Calculated properties

Formula, Symmetry, Case, Method, Result
MgZnSe2, P3m1, "+1.6% biaxial strain in the (0001) plane, other dimensions held", MS2, calculated band gap 2.00 eV
Pd3Bi2Se2, C2/m, +1% biaxial strain in the (100) plane, PBE, density of electronic states g(E) within roughly 0.4 eV on either side of the Fermi level 0.348 states/eV per atom; energy difference ΔE with respect to the unstrained lattice 0.685 meV/atom; avg. in-plane stress (+ = tension) 0.637 GPa